Within ωB97X-D3(BJ), the gas-phase protonolysis TS for TaBr4Cl + HCl → TaBr3Cl2 + HBr (along the singlet reaction coordinate) is found to have a H-Br distance (forming bond) of 1.66 Å and a H-Br Mayer bond order (forming bond) of 0.50.

Within ωB97X-D3(BJ), the gas-phase protonolysis TS for SiBr3F + HF → SiBr2F2 + HBr (along the singlet reaction coordinate) is found to have a H-Br distance (forming bond) of 1.83 Å and a H-Br Mayer bond order (forming bond) of 0.35.

the reactant adduct in the vapor-phase protolysis step MoO2(CH3O)Br + CH3OH → MoO2(CH3O)2 + HBr (singlet spin state) was studied in ωB97X-D3(BJ), where its H-Br distance (bond that the reaction forms) equals 2.67 Å and its H-Br Mayer bond order (bond that the reaction forms) equals 0.00.

the gas-phase protonolysis TS for SiH2Br2 + H2 → SiH3Br + HBr (along the singlet reaction coordinate) was studied in ωB97X-D3(BJ), where its H-Br distance (forming bond) equals 1.89 Å and its H-Br Mayer bond order (forming bond) equals 0.25.